At the r²SCAN+rVV10 level, MgCdHg3O5 (space group P1, #1) (remark: doubtful: the cell and its end members may not have kept one structure) shows an energy of mixing from MgCd4O5 and MgHg4O5 in the I-4 structure of -16.18 meV/atom.
At the r²SCAN+rVV10 level, MgCd3HgO5 (space group P1, #1) (remark: doubtful: the cell and its end members may not have kept one structure) shows an energy of mixing from MgCd4O5 and MgHg4O5 in the I-4 structure of -2.651 meV/atom.